clean silver (111) surface, ordered monolayer of the sulfonic acid C12H26O3S (R-SO3H → RSO3* + ½ H2, R = dodecyl), 3.97 molecules per nm², 2 per cell / r2SCAN+rVV10 on rev-vdW-DF2 geometries (remark: this kind of calculation missed its lab check; such changes were mostly too negative) / ΔWF upon coating -0.97 eV
clean wurtzite ZnO(10-10) slab, ordered monolayer of the thiol C6HF5S (R-SH → RS* + H*, R = pentafluorophenyl, H* on a surface anion), 2.39 molecules per nm², 2 per cell / BEEF-vdW on rev-vdW-DF2 geometries (remark: this kind of calculation missed its lab check; such changes were mostly too negative) / work function change upon coating (vacuum level shift, no band bending) 0.35 eV
clean Cu2O(111), ordered monolayer of the carboxylic acid C8H8O2 (R-COOH → RCOO* + H*, R = benzyl, H* on a surface anion), 3.23 molecules per nm², 1 per cell / optB88-vdW on rev-vdW-DF2 geometries (remark: this kind of calculation missed its lab check; such changes were mostly too negative; a non-stoichiometric surface may be more stable; protons moved, so the layer isn't quite the equation's product; includes a rearrangement of the surface) / work function change upon coating (vacuum level shift, no band bending) -1.14 eV
bare CoSi2(111), ending in a Si-Co-Si trilayer, ordered monolayer of the amine C6H7N (R-NH2 → RNH2*, R = phenyl), 4.1 molecules per nm², 2 per cell / BEEF-vdW on rev-vdW-DF2 geometries (remark: this kind of calculation missed its lab check; such changes were mostly too negative; not every molecule is bonded to the surface) / ΔWF upon coating -1.95 eV
clean GaN(10-10), ordered monolayer of the carboxylic acid C7H5F9O2 (R-COOH → RCOO* + H*, R = 1H,1H,2H,2H-perfluorohexyl, H* on a surface anion), 2.43 molecules per nm², 2 per cell / BEEF-vdW on rev-vdW-DF2 geometries (remark: this kind of calculation missed its lab check; such changes were mostly too negative) / work function change upon coating (vacuum level shift, no band bending) -0.01 eV
clean nickel (111) surface, ordered monolayer of the phosphonic acid C18H39O3P (R-PO(OH)2 → RPO3H* + ½ H2, R = octadecyl), 3.85 molecules per nm², 1 per cell / optB88-vdW on rev-vdW-DF2 geometries (remark: this kind of calculation missed its lab check; such changes were mostly too negative; noisy by about 0.05 eV) / ΔWF upon coating -1.09 eV
TiO2(101) (anatase, clean surface), ordered monolayer of the carboxylic acid C12H24O3 (R-COOH → RCOO* + H*, R = 11-hydroxyundecyl, H* on a surface anion), 3.45 molecules per nm², 2 per cell / optB88-vdW on rev-vdW-DF2 geometries (remark: this kind of calculation missed its lab check; such changes were mostly too negative) / work function change upon coating (vacuum level shift, no band bending) -2.16 eV
clean MgO(100), ordered monolayer of the thiol C12H26S (R-SH → RS* + H*, R = dodecyl, H* on a surface anion), 3.25 molecules per nm², 2 per cell / BEEF-vdW on rev-vdW-DF2 geometries (remark: this kind of calculation missed its lab check; such changes were mostly too negative; protons moved, so the layer isn't quite the equation's product) / work function change upon coating (vacuum level shift, no band bending) 0.54 eV
bare SnO2(110) in the rutile structure, ordered monolayer of the carboxylic acid C19H38O2 (R-COOH → RCOO* + H*, R = octadecyl, H* on a surface anion), 4.66 molecules per nm², 2 per cell / rev-vdW-DF2 (remark: this kind of calculation missed its lab check; sensitive to the slab's thickness; such changes were mostly too negative; not every molecule is bonded to the surface; protons moved, so the layer isn't quite the equation's product) / work function change upon coating (vacuum level shift, no band bending) -2.09 eV
clean ZrN(100), ordered monolayer of the amine C6H7N (R-NH2 → RNH2*, R = phenyl), 3.18 molecules per nm², 1 per cell / r2SCAN+rVV10 on rev-vdW-DF2 geometries (remark: this kind of calculation missed its lab check; such changes were mostly too negative) / ΔWF upon coating -0.37 eV
clean iridium (111) surface, ordered monolayer of the phosphonic acid C12H11O3P (R-PO(OH)2 → RPO3H* + ½ H2, R = biphenyl-4-yl), 3.93 molecules per nm², 2 per cell / r2SCAN+rVV10 on rev-vdW-DF2 geometries (remark: this kind of calculation missed its lab check; such changes were mostly too negative) / ΔWF upon coating -2.14 eV
clean platinum (111) surface, ordered monolayer of the carboxylic acid C13H26O2 (R-COOH → RCOO* + ½ H2, R = dodecyl), 5 molecules per nm², 1 per cell / optB88-vdW on rev-vdW-DF2 geometries (remark: this kind of calculation missed its lab check; such changes were mostly too negative; noisy by about 0.05 eV) / ΔWF upon coating -2.14 eV